Calculated properties

Task: estimate the DFT-r2SCAN result for a neutral hafnium vacancy defect (VHf) in HfSn2SiO8 in I-4m2 (relative to the pure elements, supercell of 48 atoms).
Answer: formation energy 18.30 eV

Task: estimate the DFT-PBEsol result for neutral oxygen in an interstitial position (O_i) in Hf10In3Sb3 in P-62m (relative to the pure elements, supercell of 32 atoms).
Answer: formation energy -5.13 eV

Task: estimate the DFT-PBEsol result for a neutral sulfur vacancy defect (VS) in plutonium(III) oxysulfide in P-3m1 (relative to the pure elements, supercell of 30 atoms).
Answer: formation energy 4.05 eV

Task: estimate the DFT-HSE06 result for neutral antimony on the gallium site (SbGa) in Hf5Ga2Sb in Fmmm (relative to the pure elements, supercell of 32 atoms) (remark: doubtful: it includes the strain energy of another functional's geometry).
Answer: formation energy -0.44 eV

Task: estimate the PET-OMat-S (machine-learned potential) result for a neutral nickel vacancy defect (VNi) (site 2 of 7) in PtNi14Cu in Amm2 (relative to the pure elements, supercell of 48 atoms).
Answer: formation energy 1.54 eV

Task: estimate the DFT-PBEsol result for neutral hydrogen in an interstitial position (H_i) in CsUTiTe5 in Pmma (relative to the pure elements, supercell of 32 atoms).
Answer: formation energy 0.71 eV

Q: What does DFT-r2SCAN give for neutral nitrogen in an interstitial position (N_i) in Sr3GaO in Pm-3m (relative to the pure elements, supercell of 40 atoms) (remark: doubtful)?
A: The formation energy is -0.40 eV.

Q: What does DFT-PBEsol give for a neutral nickel vacancy defect (VNi) (next to 2 Ca and 10 Ni) in CaNi8 in I4/mmm (27-atom supercell, Ca-rich conditions)?
A: The formation energy is 0.84 eV.

Task: estimate the revTPSS result for a neutral sulfur vacancy defect (VS) (next to 2 Sn and 1 Zr) in HfZrSn2S8 in C2/m (relative to the pure elements, supercell of 24 atoms) (remark: doubtful: it includes the strain energy of another functional's geometry).
Answer: formation energy 1.39 eV

Task: estimate the BLYP+D3 result for a neutral cesium vacancy defect (VCs) in CsRbLi2Se2 in P4mm (relative to the pure elements, supercell of 48 atoms) (remark: doubtful: it includes the strain energy of another functional's geometry).
Answer: formation energy 3.20 eV

Task: estimate the DFT-PBEsol result for a neutral copper vacancy defect (VCu) (site 1 of 2) in Cu4ZnAl3 in Pmma (relative to the pure elements, supercell of 32 atoms).
Answer: formation energy 0.61 eV

Task: estimate the PET-OMat-S (machine-learned potential) result for a neutral gold vacancy defect (VAu) in Ca3Pd2Au in Cmmm (relative to the pure elements, supercell of 24 atoms).
Answer: formation energy 1.42 eV